First-principles data

According to r2SCAN meta-GGA, an O atom (bonded to 1 Ga and 2 Zn; 2.37 Å from the defect) at an O vacancy holding one H (charge +1; as H on metal; the missing O was bonded to 2 Ga and 2 Zn; nearest metals Zn at 1.8 Å, Zn at 2.0 Å, Ga at 2.5 Å, Zn at 3.0 Å and Ga at 3.0 Å) in amorphous GaZnO_x (Ga/Zn = 1/1) (remark: not checked against measurements; a learned potential made the glass; without the cell's charged background, about 0.2 eV higher per unit of positive charge; with the core hole its sign may differ) has an initial-state ΔBE(O 1s) vs. the O mean in the defect-free film of -0.20 eV and a defect-induced initial-state shift in the O 1s binding energy of the same atom of 0.21 eV. At the LAK + Landauer transport level, the hcp Ru(0001) / Pnma Rh2Si(010) junction (listed from the bottom up, matched at 12:2 surface cells, strained by up to 2.4%, each crystal's close-packed rows turned from the last one's by 3°) (remark: the same calculation in r2SCAN missed its lab check on sharp joins of pure metals; an idealized interface) shows a specific resistance (resistance × area) of 2.02 fΩ m², an average electron reflection coefficient, incident from the bottom Ru of 82.2 %, a mean electron reflection probability, upper Rh₂Si side of 37.9 % and a Landauer conductance per unit area of 0.2969 ×10¹⁵ S/m². According to HSE06 on r2SCAN geometries, an In atom (neighbours O at 2.09, 2.11, 2.16, 2.18 and 2.27 Å; nearest metal Ga at 2.97 Å; 3.97 Å from the defect) at an O vacancy holding one H (charge 0; as H on metal; the missing O was bonded to 1 In, 1 Ga and 1 Zn; nearest metals In at 2.0 Å, Zn at 2.1 Å, Ga at 2.5 Å, Ga at 3.2 Å and Zn at 3.5 Å) in amorphous 1:2:1 indium-gallium-zinc oxide (remark: not checked against measurements; a learned potential made the glass; this method's Ga and In couplings were 30 to 70% too small in two measured radicals; the isotropic part lacks core polarization; this form is never the stable one in HSE06) has an a_iso(¹¹⁵In) of -41.7 MHz, a ¹¹⁵In hyperfine interaction along the principal axis of weakest coupling of -39.6 MHz, an A_mid(¹¹⁵In) (hyperfine principal value of intermediate magnitude) of -41.0 MHz and a principal hyperfine parameter A_ii of ¹¹⁵In (largest in magnitude) of -44.4 MHz. According to r2SCAN+rVV10, the reaction SiH2(g) → SiH2* (addition to dangling bonds; the Si atom bridges the two sites) at the two atoms of one dimer (bare Si and bare Si) on clean Si(001)-(2×1) (2.36 nm² cell) (remark: a structure isn't fully relaxed) has a zero-point correction to ΔE_rxn, from the separated reactants to the product of 0.16 eV. At the rev-vdW-DF2 on r2SCAN+rVV10 geometries level, the reaction Si-Si + NH3 → Si-NH2 + H-Si of one molecule with one Si-Si bond in Si₄₀C₄₄H₆₀ model of a-SiC:H at 42 at% H (at one 2.47 Å bond picked for a low transition state, with the attacked Si bonded to 3 C and 1 Si, and the leaving Si to 3 C and 1 Si at angles of 101°, 110° and 119° to the bond) (remark: the same calculation in r2SCAN+rVV10 missed its lab check on reaction energies; the glass is a bond-switching model) shows a reaction energy relative to the gas-phase molecule and the pristine glass (negative = exothermic) of 0.31 eV. At the optB88-vdW//rev-vdW-DF2 level, Cl transfer from Al(CH₃CH(CH₂)CH₃)3Cl* to the Al-terminated γ-TiAl(110) surface to give Al(CH₃CH(CH₂)CH₃)3* and Cl* (remark: the same calculation in rev-vdW-DF2 missed its lab check) shows an activation barrier relative to the adsorbed reactant of 0.68 eV. At the LC-ωPBE-D3(BJ)/SMD//B3LYP-D4 level, the aqueous cleavage of the Si-O bond of Si(CH3)3-OSi(OH)3 (a cluster model of a silylated oxide or low-k film) by HF (3 further explicit waters, etchant at 1 mol/L, associative path) (remark: this method missed its lab check) shows a ΔG(separated reactants → reactant complex) at 25 °C of 22.8 kJ mol⁻¹, a free energy of the adduct intermediate relative to the isolated reactants at 25 °C of 119.9 kJ mol⁻¹ and a relative free energy of the product complex (PC) at 25 °C, with the sum of the isolated reactants set to zero of 21.2 kJ mol⁻¹. According to r2SCAN+rVV10, Al/W co-doped tetragonal Hf₀.₅Zr₀.₅O₂ (P42/nmc) with 12.5% Al and 6.25% W on the cation sites (stress-free, one quasi-random Hf13Zr13Al4W2O64 cell) (remark: the tetragonal cell is distorted, and is tetragonal only on average) has an effective coordination number of aluminum of 4.5, an average bond length of Al of 1.850 Å, an effective coordination number of hafnium of 6.5, an average bond length of Hf of 2.124 Å, an effective coordination number of zirconium of 6.3 and an average bond length of Zr of 2.129 Å. At the LAK on r2SCAN geometries level, an O atom (neighbours Ga at 1.92 Å (which has 4 O), Zn at 1.96 Å (4 O), In at 2.09 Å (5 O); 1.95 Å from the defect) at an O vacancy (charge +1; the missing O was bonded to 1 In, 2 Ga and 1 Zn; nearest metals Ga at 1.7 Å, Zn at 1.9 Å, In at 2.5 Å, Ga at 2.7 Å and Ga at 3.0 Å) in amorphous In-Ga-Zn oxide (In:Ga:Zn = 1:3:6) (remark: a learned potential made the glass; it may ionize in a larger cell; this form is never the stable one in HSE06) shows a s-projected atomic spin population (PAW sphere) of 0.011 electrons and a p-electron spin moment of the atom within its PAW sphere of 0.036 electrons. According to r2SCAN meta-GGA, an O atom (bonded to 4 Zn; 3.30 Å from the defect) at interstitial H (charge +1; as a hydroxyl; nearest metals Zn at 2.6 Å, Ga at 2.7 Å, Zn at 2.8 Å, Zn at 2.8 Å and In at 2.9 Å) in amorphous 5:1:6 indium-gallium-zinc oxide (remark: such values missed their lab check; a learned potential made the glass) has a ¹⁷O quadrupole coupling constant (C_Q) of -1.14 MHz and a quadrupole asymmetry parameter η of 0.21. According to rev-vdW-DF2//r2SCAN+rVV10, the etch step *IrCl2 + *Cl → IrCl3(g) (the Ir is an adatom, and takes Cl from the terrace) on Ir(111) with 1.0 Cl/nm² on the terrace (1.02 nm² cell) (remark: not checked against measurements; the initial surface has a lower form) has an E(adsorbed product, lowest form found) − E(reactant state) of -0.03 eV. According to LAK on r2SCAN geometries, an In atom (bonded to 6 O; 3.72 Å from the defect) at an O vacancy holding one H (charge +1; as H on metal; the missing O was bonded to 3 In; nearest metals In at 2.0 Å, In at 2.3 Å, In at 2.5 Å, Zn at 3.6 Å and In at 3.7 Å) in amorphous 3:1:2 indium-gallium-zinc oxide (remark: such values missed their lab check, which had only other elements; a learned potential made the glass) has an indium-115 quadrupolar coupling C_Q of -231 MHz.